At the rev-vdW-DF2 level, Al(N(CH3)2)3 adsorbed on Al-terminated RuAl(100) precovered with 16.1 O per nm² (periodic surface cell of 1.61 square nanometres) (remark: the surface itself rearranges; the layer rearranges into a lower form than its reference; may include a further rebuilding of the surface) shows a shortest bond from adsorbate Al to surface Al of 2.85 Å, a nearest-neighbour N_ads–Al_surf distance of 2.02 Å, a longest Al–N bond in the adsorbed species of 2.00 Å and a longest C–N bond in the adsorbed species of 1.51 Å.